Computed values

compound  symmetry  method  remark  result
AlNi2Lu2  No. 71  r2SCAN  not checked against measurements  squared Drude plasma energy (along a) 31.7 eV²; squared Drude plasma energy (along b) 7.93 eV²; squared Drude plasma energy (along c) 16.8 eV²
D1a Ni4W  -  r²SCAN + SOC  not checked against measurements  squared Drude plasma energy (along a) 7.62 eV²; squared Drude plasma energy (along c) 15.2 eV²